DFT results

At the r2SCAN+rVV10 level, an unsupported (110) slab of rutile GeO2 (space group P42/mnm) containing 4 cation layers (2×1 cell, with 2 × (O replaced by NH) on each face per 36 Å² cell) (remark: not checked against measurements) shows an effective coordination number in cation layer 1 (counted from the surface, mean of both faces) of 5.3 and an effective coordination number in cation layer 2 (counted from the surface, mean of both faces) of 6.0.
According to r2SCAN+rVV10, a free-standing (110) film of 6 cation layers cut from tetragonal (P42/nmc) ZrO2 (indexed on a 3.6 × 3.6 × 5.2 Å cell, with 1 HF taken up on each face per 26 Å² cell) (remark: not checked against measurements; it may have no barrier to the lower form; only metastable) has an effective coordination number in cation layer 1 (counted from the surface, mean of both faces) of 6.1, an effective coordination number in cation layer 2 (counted from the surface, mean of both faces) of 6.9 and an effective coordination number in cation layer 3 (counted from the surface, mean of both faces) of 6.5.
According to r2SCAN+rVV10, a free-standing (112) film of 6 cation layers cut from anatase (I41/amd) TiO2 (at -2% biaxial strain, bare) (remark: not checked against measurements) has an effective coordination number in cation layer 1 (counted from the surface, mean of both faces) of 4.2, an effective coordination number in cation layer 2 (counted from the surface, mean of both faces) of 5.9 and an effective coordination number in cation layer 3 (counted from the surface, mean of both faces) of 6.0.
According to r2SCAN+rVV10, an unsupported 6-cation-layer Hf0.5Zr0.5O2 (100) slab cleaved from the monoclinic P21/c phase (Hf and Zr in alternate planes, 1×2 cell, bare) (remark: not checked against measurements) has an effective coordination number in cation layer 1 (counted from the surface, mean of both faces) of 5.2, an effective coordination number in cation layer 2 (counted from the surface, mean of both faces) of 6.7 and an effective coordination number in cation layer 3 (counted from the surface, mean of both faces) of 6.8.
According to r2SCAN+rVV10, a free-standing (101) film of 6 cation layers cut from polar orthorhombic (Pca21) HfO2 (polar axis c, with 1 × (OH⁻ added on the positive face and H⁺ added on the negative face) per 36 Å² cell) (remark: not checked against measurements) has an effective coordination number in cation layer 1 (counted from the polarization's positive face) of 5.3, an effective coordination number in cation layer 2 (counted from the polarization's positive face) of 6.8, an effective coordination number in cation layer 3 (counted from the polarization's positive face) of 6.8, an effective coordination number in cation layer 4 (counted from the polarization's positive face) of 6.7, an effective coordination number in cation layer 5 (counted from the polarization's positive face) of 6.4 and an effective coordination number in cation layer 6 (counted from the polarization's positive face) of 5.1.
According to r2SCAN+rVV10, free-standing wz-ZnO(10-10) (bulk space group P6_3mc, thickness of 6 cation layers) (at -2% biaxial strain, bare) (remark: not checked against measurements) has an effective coordination number in cation layer 1 (counted from the surface, mean of both faces) of 3.4, an effective coordination number in cation layer 2 (counted from the surface, mean of both faces) of 4.0 and an effective coordination number in cation layer 3 (counted from the surface, mean of both faces) of 4.0.
According to r2SCAN+rVV10, a free-standing (001) nanosheet of β-Ga2O3 (C2/m) containing 6 layers of cations (indexed on a 12.2 × 3.0 × 5.8 Å cell, 2×1 cell, with 2 × (O replaced by 2 F) on each face per 37 Å² cell) (remark: not checked against measurements) has an effective coordination number in cation layer 1 (counted from the surface, mean of both faces) of 4.8, an effective coordination number in cation layer 2 (counted from the surface, mean of both faces) of 4.9 and an effective coordination number in cation layer 3 (counted from the surface, mean of both faces) of 4.9.
According to r2SCAN+rVV10, an unsupported (11-20) slab of corundum-type α-Al2O3 (space group R-3c) containing 2 cation layers (indexed on a 4.8 × 4.8 × 13.0 Å cell, bare) (remark: not checked against measurements; it may have no barrier to the lower form; only metastable) has an effective coordination number in cation layer 1 (counted from the surface, mean of both faces) of 4.6.